## wollastonite (calcium metasilicate) (space group P-1), cobalt at the calcium position (CoCa)
the study of a defect in HSE06 (in r²SCAN's lattice) results
EC − ED (HSE06): 5.46 eV
acceptor transition level of the defect above the valence band maximum (HSE06): 5.43 eV
HSE06 depth of the defect's deepest level from the nearer band edge: 1.25 eV

## orthorhombic Zn$_{2}$SnGeN$_{4}$ (space group Pmn2$_{1}$, No. 31), boron on the zinc site
a hydrogen-like model (on r²SCAN's band mass) results
remark: a hydrogen-like estimate
EC − ED (HSE06): 0.02 eV
HSE06 depth of the defect's deepest level from the nearer band edge: 0.02 eV

## WSe2 (space group P63/mmc), Br on Se's site
the study of a defect in HSE06 (in r²SCAN+rVV10's lattice) results
EC − ED (HSE06): 0.24 eV
HSE06 depth of the defect's deepest level from the nearer band edge: 0.24 eV

## HfZrO4 (HZO) (space group P-1), iodine at the zirconium position (IZr)
the study of a defect in HSE06 (with r²SCAN's lattice and size correction) results
EC − ED (HSE06): 2.36 eV
acceptor transition level of the defect above the valence band maximum (HSE06): 3.07 eV
HSE06 depth of the defect's deepest level from the nearer band edge: 2.36 eV

## MgTa2O6 (space group P42/mnm), V on Mg's site
the study of a defect in HSE06 (with r²SCAN's lattice and size correction) results
EC − ED (HSE06): 1.09 eV
HSE06 depth of the defect's deepest level from the nearer band edge: 1.74 eV

## calcium-ferrite-type CaGa2O4 (space group Pnma), calcium-site vacancy (VCa)
the study of a defect in HSE06 (with r²SCAN's lattice and size correction) results
EC − ED (HSE06): 3.89 eV
acceptor transition level of the defect above the valence band maximum (HSE06): 1.49 eV
HSE06 depth of the defect's deepest level from the nearer band edge: 1.49 eV

## LuBiO4 (space group P2/c), Mo on Bi's site
a hydrogen-like model (on r²SCAN's band mass) results
remark: a hydrogen-like estimate
EC − ED (HSE06): 0.00 eV
HSE06 depth of the defect's deepest level from the nearer band edge: 0.00 eV

## Sr5W3O14 (space group Aea2), scandium at the strontium position (ScSr)
the study of a defect in HSE06 (with r²SCAN's lattice and size correction) results
EC − ED (HSE06): 0.66 eV
HSE06 depth of the defect's deepest level from the nearer band edge: 0.69 eV

## Hf7ZrO16 (space group P-1), molybdenum at the zirconium position (MoZr)
the study of a defect in HSE06 (in r²SCAN's lattice) results
EC − ED (HSE06): 3.09 eV
acceptor transition level of the defect above the valence band maximum (HSE06): 3.85 eV
HSE06 depth of the defect's deepest level from the nearer band edge: 2.54 eV

## Cu2Al2Se3S (space group C2), chromium at the aluminum position (CrAl)
the study of a defect in HSE06 (with r²SCAN's lattice and size correction) results
EC − ED (HSE06): 2.43 eV
acceptor transition level of the defect above the valence band maximum (HSE06): 0.86 eV
HSE06 depth of the defect's deepest level from the nearer band edge: 0.86 eV

## ceria (CeO2) (space group Fm-3m), interstitial Na
the study of a defect in HSE06 (with r²SCAN's lattice and size correction) results
EC − ED (HSE06): 0.44 eV
HSE06 depth of the defect's deepest level from the nearer band edge: 0.44 eV

## baddeleyite-type hafnium oxide, phosphorus at the hafnium position (PHf)
the study of a defect in HSE06 (with r²SCAN's lattice and size correction) results
EC − ED (HSE06): 2.97 eV
acceptor transition level of the defect above the valence band maximum (HSE06): 2.75 eV
HSE06 depth of the defect's deepest level from the nearer band edge: 2.75 eV

## Cu2CdSiS4 (space group Pmn21), interstitial Na
a hydrogen-like model (on r²SCAN's band mass) results
remark: a hydrogen-like estimate
EC − ED (HSE06): 0.04 eV
HSE06 depth of the defect's deepest level from the nearer band edge: 0.04 eV

## YTa3N6 (space group P2_1/m), selenium at the nitrogen position (SeN)
a hydrogen-like model (on r²SCAN's band mass) results
remark: a hydrogen-like estimate
EC − ED (HSE06): 0.00 eV
HSE06 depth of the defect's deepest level from the nearer band edge: 0.00 eV

## β-gallium oxide (space group C2/m), manganese at the gallium position (MnGa)
the study of a defect in HSE06 (with r²SCAN's lattice and size correction) results
EC − ED (HSE06): 2.14 eV
acceptor transition level of the defect above the valence band maximum (HSE06): 3.32 eV
HSE06 depth of the defect's deepest level from the nearer band edge: 2.07 eV

## Ba4Bi2O (space group I4mm), fluorine at the oxygen position (FO)
a hydrogen-like model (on r²SCAN+rVV10's band mass) results
remark: a hydrogen-like estimate
EC − ED (HSE06): 0.01 eV
HSE06 depth of the defect's deepest level from the nearer band edge: 0.01 eV

## chalcopyrite CdSnSb2, yttrium at the cadmium position (YCd)
a hydrogen-like model (on r²SCAN's band mass) results
remark: a hydrogen-like estimate
EC − ED (HSE06): 0.00 eV
HSE06 depth of the defect's deepest level from the nearer band edge: 0.00 eV

## 4H-silicon carbide, fluorine at the carbon position (FC)
the study of a defect in HSE06 (with r²SCAN's lattice and size correction) results
EC − ED (HSE06): 0.29 eV
HSE06 depth of the defect's deepest level from the nearer band edge: 1.23 eV

## Sc6WO12 (space group R-3), V on Sc's site
the study of a defect in HSE06 (with r²SCAN's lattice and size correction) results
EC − ED (HSE06): 2.17 eV
acceptor transition level of the defect above the valence band maximum (HSE06): 3.90 eV
HSE06 depth of the defect's deepest level from the nearer band edge: 2.17 eV

## C6O3N6 (space group P6_3/m), bismuth at the carbon position (BiC)
the study of a defect in HSE06 (with r²SCAN+rVV10's lattice and size correction) results
EC − ED (HSE06): 1.59 eV
acceptor transition level of the defect above the valence band maximum (HSE06): 3.22 eV
HSE06 depth of the defect's deepest level from the nearer band edge: 1.66 eV

## CdSiN2 (space group Pna2_1), tin at the cadmium position (SnCd)
the study of a defect in HSE06 (with r²SCAN's lattice and size correction) results
EC − ED (HSE06): 0.68 eV
HSE06 depth of the defect's deepest level from the nearer band edge: 0.82 eV

## beta-FeP4 (space group C2/c), interstitial Ni
the study of a defect in HSE06 (with r²SCAN's lattice and size correction) results
EC − ED (HSE06): 1.39 eV

## Tm2TiO5 (space group Pnma), fluorine in an interstitial position (F_i)
the study of a defect in HSE06 (with r²SCAN's lattice and size correction) results
remark: 4f levels left out
EC − ED (HSE06): 3.20 eV
acceptor transition level of the defect above the valence band maximum (HSE06): 2.07 eV
HSE06 depth of the defect's deepest level from the nearer band edge: 2.07 eV

## ZrO2 (zirconia) (space group Pca2_1), titanium at the zirconium position (TiZr)
the study of a defect in HSE06 (with r²SCAN's lattice and size correction) results
EC − ED (HSE06): 4.48 eV
acceptor transition level of the defect above the valence band maximum (HSE06): 3.66 eV
HSE06 depth of the defect's deepest level from the nearer band edge: 1.84 eV